Simulation summary

cubic CsVN₂ (cesium vanadium nitride) (#227), Zr_V, 1 in 8 | DSH | calculated widest DOS gap near the Fermi level E_F 0.668 eV | max. atomic spin moment m_s 0.141 μB
cubic La₂Hf₃O₉ (lanthanum hafnium oxide) (#197), In_Hf, 1 in 6 | GGA-PBEsol | ΔE_sub 7.76 eV
(010)-oriented orthorhombic intermetallic Sc₃CoCu₂ surface (#65), 6.7 Å film | r²SCAN (remark: doubtful: it includes the strain energy of another functional's geometry) | surface energy 1.35 J m⁻²
(11-20)-oriented trigonal intermetallic CoAg₃Cu₂ surface (#156), 5.4 Å film | GGA-PBEsol (remark: doubtful) | degree of spin polarisation around E_F -36.65 %
tetragonal intermetallic SrLa₂Ag (#99), Y_Sr, 1 in 8 | r²SCAN+SOC | ΔE_sub 0.14 eV
tetragonal LaTaO₄ (lanthanum tantalum oxide) (#88), (101) face, 14.6 Å film | r²SCAN | surface energy 1.05 J m⁻²
(100)-oriented tetragonal intermetallic CoPtPdNi surface (#119), 5.6 Å film | BLYP | calculated band gap E_g 0.00 eV
monoclinic In₇GaAs₆Sb₂ (#6) | r²SCAN+D3(BJ)+SOC | calculated ε(lowest unoccupied) − ε(highest occupied) 0.032 eV
hexagonal MgSc₂N (magnesium scandium nitride) (#194) | r²SCAN+rVV10 | electronic density of states near the Fermi level (within about 0.2 eV) 0.927 states/eV per atom
tetragonal intermetallic Sc₄PdAg₃ (#123) | r²SCAN+SOC | electronic density of states near the Fermi level (within about 0.2 eV) 0.718 states/eV per atom
monoclinic intermetallic Ba₄PdRh₇Cd₄ (#8) | GGA-PBEsol | electronic density of states near the Fermi level (within about 0.4 eV) 0.858 states/eV per atom | maximum phonon frequency at Γ (simulation cell) 227.8 cm⁻¹ | mixing enthalpy with respect to Pmmn BaPd₂Cd and Pmmn BaRh₂Cd 8.608 meV per atom
orthorhombic CdZn₃S₃Se (#38), neutral V_S (next to 1 Cd and 3 Zn), 32-atom cell | r²SCAN | calculated widest DOS gap near the Fermi level E_F 1.905 eV | calculated ε(lowest unoccupied) − ε(highest occupied) 1.905 eV
rhombohedral YCd₂BiO₆ (yttrium cadmium bismuth oxide) (#146), neutral V_Cd (site 1 of 2), 40-atom cell | TASK | total magnetic moment per cell 2 μB | max. atomic spin moment m_s 0.209 μB
(001)-oriented orthorhombic intermetallic Ta₂W surface (#63), 9.2 Å film | r²SCAN+SOC | calculated band gap E_g 0.00 eV
tetragonal Hf₂NbSb (hafnium niobium antimonide) (#123) | r²SCAN+SOC (remark: doubtful: it includes the strain energy of another functional's geometry) | heat of formation -0.38 eV/atom
In3Ga3PSb5 (Cm), neutral P-on-Sb antisite (site 4 of 5), 36-atom cell, from the pure elements | GGA-PBEsol | formation enthalpy -0.29 eV